Compound	Symmetry	Case	Functional	Magnetization M [μB per atom]
FeCo₃Pd₂	P2/m	keeping the FeCo₃Ni₂ lattice	optB86b-vdW	1.29